Calculated properties

According to PBEsol, the HgBi$_2$ (10-10) surface (space group #164) (15.6 Å thick film) has an E$_{surf}$ of 0.45 J/m^2.
At the PET-OMAD-S (machine-learned potential) level, the LaRhBN (001) surface (space group #129) (22.4 Å thick film) shows an E$_{surf}$ of 0.63 J/m^2.